HISS run on CdZn3W4O16 in P2 finished: computed direct gap E_g,dir = 5.237 eV